compound, symmetry, method, remark, highest-frequency Γ mode without LO–TO splitting [1/cm]
SrAsSe2F, P4/nmm, r²SCAN+rVV10, has imaginary modes; without LO-TO splitting, 346
Ba3SrMo2O9, P-3m1, r²SCAN+U, has imaginary modes; without LO-TO splitting, 812
Co3(AsO4)2, P21/c, r²SCAN+U, without LO-TO splitting, 917
InFeLa3S7, P6_3, DFT-r2SCAN, without LO-TO splitting, 357
Zr6Ir7Al16, Fm-3m, DFT-r2SCAN, without LO-TO splitting, 402
La2TeF4, R-3m, DFT-r2SCAN, without LO-TO splitting, 340
SmCuO2, R-3m, DFT-r2SCAN, without LO-TO splitting, 673
In2CuAsTe2, I-4m2, r²SCAN+rVV10, without LO-TO splitting, 211
RhNiCuF6, P4_2nm, r²SCAN+U, has imaginary modes; without LO-TO splitting, 504
Mg2Na2P3O9N, P2_13, DFT-r2SCAN, without LO-TO splitting, 1207
yttrium(III) bromide, R-3, r²SCAN+rVV10, without LO-TO splitting, 222
YGe3, Cmcm, DFT-r2SCAN, without LO-TO splitting, 253